Calculated properties

| crystal | space group | method | formation energy per atom [eV atom⁻¹] | measured |
|---|---|---|---|---|
| SeO₂ | P2₁2₁2₁, #19 | r2SCAN+rVV10 | -0.73 | SeO2 (P42/mbc): formation enthalpy -236.1 kJ/mol (298 K) |